Simulation summary

We ran HSE06 on r2SCAN geometries on indium nitride (InN) in No. 186 (wurtzite structure, in tension along [2-1-10], other stresses relaxed) (remark: the same calculation in r2SCAN missed its lab check) and found that its ideal tensile strength (ITS) estimate at the critical strain from r2SCAN is 21.8 GPa.
We ran RPBE on an ordered alloy with Ta substituting for 1 of 16 Ru atoms in ruthenium (Ru) in No. 194 (neutral Ru15Ta cell of symmetry P-6m2, in tension along [0001], other stresses relaxed) (remark: not checked against measurements; earlier instabilities weren't tested; the pure host has one before its peak) and found that its tensile σ_ideal (first true-stress peak) is 35.8 GPa, its engineering strain corresponding to the ideal tensile strength is 11.2 % and its Δσ_ideal/σ_ideal(pure host) is -10.1 %.
We ran DFT (r2SCAN) on pentamolybdenum trisilicide (Mo5Si3) in No. 140 (W5Si3-type structure, in tension along [110], other stresses relaxed) (remark: this method missed its lab check; in r2SCAN an instability sets in before the peak) and found that its tensile σ_ideal (first true-stress peak) is 28.3 GPa and its theoretical strength as a fraction of the modulus of elasticity E is 0.074.
We ran RPBE on beryllium (Be) in No. 194 (in tension along [0001], other stresses relaxed) (remark: the same calculation in r2SCAN missed its lab check) and found that its tensile σ_ideal (first true-stress peak) is 21.1 GPa.
When boron phosphide (BP) in No. 216 (in tension along [111], other stresses relaxed) is calculated with HSE06 on r2SCAN geometries (remark: the same calculation in r2SCAN missed its lab check), the ideal tensile strength (ITS) estimate at the critical strain from r2SCAN is 39.5 GPa.
When defect-free fcc Cu (pulled normal to (22-1) at 0 K with the lateral lattice held and no shear, in its smallest cell, which allows no slip) is calculated with RPBE (remark: not checked against measurements), the σ_ideal (peak normal tensile stress) is 17.5 GPa.
We ran DFT (PBEsol) on cadmium sulfide (CdS) in No. 216 (in tension along [111], other stresses relaxed) (remark: the same calculation in r2SCAN missed its lab check) and found that its tensile σ_ideal (first true-stress peak) is 11.0 GPa.
When an ordered alloy with La substituting for 1 of 16 Mo atoms in molybdenum (Mo) in No. 229 (neutral Mo15La cell of symmetry Pm-3m, in tension along [100], other stresses relaxed) is calculated with DFT (PBEsol) (remark: not checked against measurements; earlier instabilities weren't tested), the tensile σ_ideal (first true-stress peak) is 23.4 GPa, the engineering strain corresponding to the ideal tensile strength is 10 % and the Δσ_ideal/σ_ideal(pure host) is -22.4 %.
We ran RPBE on MoSi2 in P6222 (C40 structure, in tension along [2-1-10], other stresses relaxed) (remark: the same calculation in r2SCAN missed its lab check; treated as a metal, though r2SCAN gives it a small gap) and found that its tensile σ_ideal (first true-stress peak) is 27.8 GPa.
When magnesium fluoride (MgF2) in No. 136 (rutile-type structure, in tension along [110], other stresses relaxed) is calculated with DFT (PBEsol) (remark: the same calculation in r2SCAN missed its lab check; in r2SCAN an instability sets in before the peak), the tensile σ_ideal (first true-stress peak) is 13.6 GPa.
We ran DFT (r2SCAN) on the Σ3 (111)[1-10] symmetric tilt grain boundary in L12 Al3Sc (pulled along its normal at 0 K with the lateral lattice held, 40-site bicrystal 5.8 Å across at its narrowest with boundaries 12 Å apart, 450 eV cutoff) (remark: not checked against measurements; usually a few % past an instability) and found that its σ_ideal (peak normal tensile stress) is 14.7 GPa.
We ran RPBE on NbN in Fm-3m (in tension along [221], other stresses relaxed) (remark: the same calculation in r2SCAN missed its lab check; in r2SCAN the structure is unstable, or nearly so, even before it's strained; the functionals may not fail in the same way; earlier instabilities weren't tested) and found that its tensile σ_ideal (first true-stress peak) is 13.6 GPa.